Ga2AlP3 in I-4m2, at 6 GPa
functional: r²SCAN
average volume per atom: 19.1 Å³/atom